Task: estimate the GGA-PBEsol result for the band of the scissor of NH2 bonded to Si (mixed with the scissor of NH2 bonded to Hf and Si; the higher in wavenumber of 2 such; one mode per cell) at the reacting site after the step N-H* + Hf(NMe2)4 → N-Hf(NMe2)3* + HNMe2 on β-Si3N4(10-10) with 4.5 NH2 and 4.5 NH per nm² (1.3 nm² cell) (remark: such values missed their lab check in r2SCAN+rVV10; the product may have lower forms).
Answer: ω_harm 1535 1/cm

Q: What does rev-vdW-DF2 give for the band of the symmetric C-H stretch of CH2 bonded to C and Ir (one mode per cell) at the reacting site after the step Pt(MeCp)Me3 → C9H15Pt* + H* (Pt(MeCp)Me3 dissociates at a C-H bond of the ring's methyl) on Ir(111) with no preadsorbed species (1.0 nm² surface cell) (remark: such values missed their lab check in r2SCAN+rVV10; the product may have lower forms)?
A: The ω_harm is 2976 1/cm.

Task: estimate the GGA-PBEsol result for the band of the antisymmetric Ge-H stretch of GeH2 bonded to two Ge (mixed with the antisymmetric Ge-H stretch of GeH2 bonded to Ge; one mode per cell) at the reacting site after the step Ge2H6(g) → Ge2H5* + H* (at the two atoms of one dimer (bare Si and bare Ge)) on clean Si(001)-2×1 (2.4 nm² cell) (remark: the product may have lower forms).
Answer: ω_harm 2075 1/cm

Task: estimate the rev-vdW-DF2 result for the band of the skeletal bend at N bonded to two C and Ge (mixed with the Ge-N stretch of N bonded to two C and Ge; skeletal bend at Ge bonded to three Ge and N; one mode per cell) at the reacting site after the step Hf(NMe2)4 → Hf(NMe2)3* + NMe2* on adsorbate-free Ge(100) with tilted dimers in a p(2×2) arrangement (1.3 nm² surface cell) (remark: the product may have lower forms).
Answer: ω_harm 333 1/cm

Q: What does r2SCAN+rVV10 give for a gain peak (mostly the umbrella of CH3 bonded to Si) in the infrared difference spectrum (after less before, reacting groups only, field normal to the surface, 20 cm-1 line width) of the step O-H* + SiMe3(NMe2) → O-SiMe3* + HNMe2 on α-quartz SiO2(0001) with 9.7 geminal silanols per nm² (1.4 nm² cell) (remark: such values missed their lab check in r2SCAN+rVV10; the product may have lower forms)?
A: The ω_harm is 1274 1/cm.

Q: What does r2SCAN+rVV10 give for the band of the C-H stretch of CH bonded to three C (5 modes per cell) at the reacting site before the step C-H* + Hf(NMe2)4 → C-Hf(NMe2)3* + HNMe2 on H/diamond(111) (one H on each outermost C) (0.9 nm² surface cell)?
A: The intensity-weighted centroid of the harmonic frequencies is 2929 1/cm, the anharmonicity-corrected wavenumber (Morse model) is 2793 1/cm and the harmonic frequency ω of the deuterated analog (D for H) is 2154 1/cm.

Q: What does r2SCAN+rVV10 give for the band of the rock of CH3 bonded to Si and W (mixed with the rock of CH3 bonded to Si; the higher in wavenumber of 2 such; one mode per cell) at the reacting site after the step SiMe3(NMe2) → SiMe3* + NMe2* on W(110) with no preadsorbed species (1.1 nm² surface cell) (remark: such values missed their lab check in r2SCAN+rVV10; the product may have lower forms)?
A: The ω_harm is 845 1/cm and the harmonic frequency ω of the deuterated analog (D for H) is 682 1/cm.

Task: estimate the r²SCAN result for the Li_Ga-Si_Ga complex in alpha-gallium(III) nitride (charge 0, Cs symmetry, local vibrational mode: the 8th highest of 11, mostly of atoms other than the defect's Si and Li, in a phonon gap) (remark: its lab check passed, but had no case like this).
Answer: harmonic vibrational wavenumber 402 1/cm and harmonic wavenumber after ¹⁴N → ¹⁵N isotope substitution at an N site 2.29 Å from the defect Li atom 393 1/cm

Task: estimate the HSE06 at r2SCAN's lattice result for the B_Al-V_N complex in 2H-aluminum nitride (charge +2, Cs symmetry, local vibrational mode: the 2nd highest of 2).
Answer: harmonic vibrational wavenumber 980 1/cm

Q: What does r2SCAN+rVV10 give for the band of the bend of OH bonded to Ga (one mode per cell) at the reacting site after the step O-SiH2(NHtBu)* + H2O → O-SiH2(OH)* + tBuNH2 (earlier: SiH2(NHtBu)2 binds at O-H and loses NHtBu as tBuNH2) on a-InGaZnO4 with 6.9 surface OH sites per nm² (1.2 nm² surface cell) (remark: such values missed their lab check in r2SCAN+rVV10; one small patch, and a learned potential made the glass; the product may have lower forms)?
A: The ω_harm is 851 1/cm.

Task: estimate the r2SCAN+rVV10 result for the band of the umbrella of CH3 bonded to Mo and Si (mixed with the antisymmetric deformation of CH3 bonded to Mo and Si; 2 modes per cell) at the reacting site before the step F* + SiMe3* → SiMe3F (earlier: SiMe3F dissociates at its bond to F) on Mo(110) with no preadsorbed species (1.1 nm² surface cell) (remark: such values missed their lab check in r2SCAN+rVV10).
Answer: intensity-weighted centroid of the harmonic frequencies 1340 1/cm and harmonic frequency ω of the deuterated analog (D for H) 1005 1/cm

Q: What does r²SCAN give for Si on Ga's site next to Zn on Ga's site in β-Ga2O3 (C2/m) (charge +1, at a 4-fold site of Ga, C1 symmetry, local vibrational mode: the 2nd highest of 4, mainly a stretch of O-Si) (remark: its lab check passed, but had no case like this)?
A: The harmonic vibrational wavenumber is 873 1/cm, the harmonic frequency with the defect's ²⁸Si replaced by ³⁰Si is 863 1/cm and the harmonic vibrational frequency with ¹⁸O substituted for ¹⁶O at an O site 1.65 Å from the defect Si atom is 860 1/cm.